* (110) ordered BaSe0.5Te0.5 surface (P4/mmm), t_film = 10.1 Å: optB86b-vdW ionization potential 4.5 eV
* Y2Ge3N4O3, (100) film, about 8 Å thick (on the ordered crystal's own axes), with As for the outermost N: HSE06 hybrid DFT ionization potential 5.9 eV
* Au4In7Bi (P-43m), V_In× (site 2 of 3), 24 atoms per supercell: AM05 density of states within about 0.4 eV of the Fermi level 0.358 states/eV per atom
* MnFeGe (P31m), Si_Ge (next to 6 Fe and 3 Mn), on 1 of 9 sublattice sites: PBEsol+DMFT largest lasting moment of a d shell in the paramagnet 3.108 μB, largest instantaneous moment of a d shell 3.351 μB